Formula  Space group  Case  measured  Method  Remark  Result
Ti5Ge2Si2  Cmce  -  -  DFT (r2SCAN)  the magnetic order is undecided  net moment 0.1 μB/atom
GaAsTe2  R-3m  -  -  r2SCAN+rVV10  -  density 6.49 g/cm³; energy above competing phases 200 meV/atom; cohesive energy 2.82 eV/atom; states at Fermi level 0.14 per eV per atom
chalcopyrite ZnSiAs2  I-42d, tetragonal  -  -  HSE06 with spin-orbit coupling where it matters, at 300 K  -  density-of-states mass of the holes in HSE06 0.33 mₑ
V3B2  P4/mbm, tetragonal  -  density 5.83 g/cm³ (X-ray)  DFT (PBEsol)  -  density 6.02 g/cm³; energy above competing phases -49 meV/atom; states at Fermi level 0.33 per eV per atom
NiCrO4  Cmcm  neutral O vacancy, O-rich  -  DFT (r2SCAN)  -  defect formation energy 3.5 eV
Fe3Co4Ge  P4/mmm, tetragonal  -  -  DFT (r2SCAN)  -  energy of formation -0.2 eV/atom
Tb5NiS4  C2/m, monoclinic  -  -  DFT (r2SCAN)  -  bulk modulus 87 GPa
Mn4N3  I4/mmm  neutral N vacancy, N-rich  -  DFT (r2SCAN)  -  defect formation energy 0.7 eV
Bi2GeS4  R-3m, rhombohedral  N interstitial  -  the study of a defect (r2SCAN+rVV10, against HSE06's band edges)  -  defect's formation energy in mid-gap, under the growth that favours it 2.37 eV; interstitial's formation energy in mid-gap, from its element 1.34 eV
SnSiSe2  Pmc21, orthorhombic  -  -  optB86b-vdW  -  net moment 0.0 μB/atom
Co21Ge2B6  Fm-3m, cubic  -  saturation moment per atom 0.406 μB (Cr23C6 type)  DFT (r2SCAN)  -  largest atomic moment 2.09 μB; magnetisation 1.03 T; size of the spin polarisation at Fermi level 48 %; lead of parallel spins over the best other order 26 meV per magnetic atom
SrMg4Ag  Cmcm, orthorhombic  -  -  DFT (r2SCAN)  -  net moment 0.0 μB/atom